Simulation summary

## orthorhombic MnZnPd2 (#47)
RPBE results
net magnetic moment: 1.11 μB per atom

## ThPt2Si2 (P4/nmm)
r²SCAN results
formation energy: -1.19 eV per atom

## Li9BiSb2 (Immm)
revPBE results
calculated band gap: 0.60 eV

## orthorhombic RuGeO4 (#65)
GGA-PBE results
density of states within about 0.2 eV of the Fermi level: 0.487 states/eV per atom

## trigonal Ga3P2Sb(11-20) (#156), 7.9 Å thin film
rSCAN results
electron affinity: 4.14 eV

## tetragonal Na3VO4 (#121)
HSE results
calculated smallest direct gap: 5.756 eV

## monoclinic TiNbAl6 (#12)
GGA-PBEsol results
lattice constant a: 9.391 Å
lattice constant b: 3.815 Å
lattice constant c: 7.637 Å

## cubic ordered SrTe0.75S0.25 (#221)
r²SCAN results
mean electron effective mass: 0.37 electron masses

## CdNi2O4 (I41/amd)
GGA-PBE results
net magnetic moment: 0.28 μB per atom

## trigonal SnPt2S6 (#162), sheet, 1-layer slab
r2SCAN+D3(BJ) results
ionization potential: 6.69 eV

## GaAlBi2 (P3m1)
PBE+D3 results
remark: doubtful: it includes the strain energy of another functional's geometry
formation energy: 0.07 eV per atom

## hexagonal Ag3Cd(0001) (#194), 4.7 Å thin film
GGA-PBEsol results
work function: 4.56 eV

## trigonal CdHgZnS3 (#156)
Stillinger-Weber (force field) results
bulk modulus: 78 GPa

## rhombohedral B2NP(11-20) (#160), 10.1 Å thin film
GGA-PBEsol results
mean distance to the nearest neighbour: 1.639 Å
distance between the film's outermost nuclei: 9.512 Å
shortest distance between two atoms: 1.479 Å

## trigonal Ti6C5N (#164), hafnium dopant on a titanium site (site 3 of 3), x_Hf = 16.7%
r²SCAN results
lattice constant a: 3.095 Å
lattice constant c: 15.12 Å
mean distance from the doped site to its 6 nearest neighbours: 2.258 Å
change in volume per atom: 3.913 %

## cubic Al3Ag (#221)
GGA-PBE results
lattice constant a: 4.075 Å
density: 4.633 g/cm³
mean distance to the nearest neighbour: 2.882 Å
mean distance from Ag to its 12 nearest neighbours: 2.882 Å